MoSe2 (molybdenum diselenide), atomically thin sheet by DFT (PBE) → CBM depth below vacuum 3.8 eV
NaAgCl2 (Pmmm), 3 + 3 superlattice by DFT (PBEsol) → ΔHf -1.1 eV atom⁻¹
Fe2PtPd (Pmmm) by DFT (PBE) → net magnetic moment μ 1.6 μ_B/atom
Mg3Sn3S4Se2 (P2/m), 1 + 1 superlattice by hybrid DFT (HSE06) → theoretical E_gap 0.0 eV
CsVI3 (P6_3/mmc) by DFT (r2SCAN) → ρ_calc 4.619 g/cm3, mean nearest-neighbour distance 3.116 Å, a 8.216 Å, c-axis lattice parameter 6.943 Å, mean interatomic distance between iodine and its 2 nearest neighbouring atoms 2.868 Å; vs experiment: a = 8.124, c = 6.774 Å (BaNiO3 type, 293 K, neutron powder diffraction)
TiSnO4 (Cmmm), 1 + 1 superlattice by PET-OMat-S (machine-learned potential) → polycrystalline shear modulus in the Voigt-Reuss-Hill approximation 92.51 GPa, VRH-averaged elastic modulus E 238.3 GPa, VRH Poisson's ratio 0.288, longitudinal sound velocity vl (polycrystalline) 7.534 km s⁻¹, transverse elastic wave velocity in the polycrystal 4.112 km s⁻¹, elastic Debye temperature θD 602.1 K
WSeTe, atomically thin sheet, two layers, turned 180°, Te over W by rev-vdW-DF2 → a 3.416 Å, mean nearest-neighbour distance 2.615 Å, out-of-plane distance between the outermost atoms 10.31 Å, centre-to-centre interlayer spacing 6.802 Å
Ga2SeS, atomically thin sheet, two layers, turned 180°, S over Se by rSCAN (remark: doubtful) → ionization energy 5.9 eV
ZrCl4 (zirconium tetrachloride) (P2/c) by PBE+D3(BJ) (remark: doubtful) → reciprocal of the direction-averaged inverse hole effective mass 1.853 mₑ
Mg2CdZnSe4 (C2/m) by MACE-MPA-0+D3(BJ) (machine-learned potential) → ΔHf -0.9 eV atom⁻¹
ZrTaGe2Si2 (C2), 1 + 1 superlattice by MS2 → density of states within about 0.4 eV of the Fermi energy 0.279 states/eV per atom
ZrS2, sheet, two layers, parallel, S over Zr by SevenNet-0+D3(BJ) (machine-learned potential) → bilayer binding energy 0.392 J m-2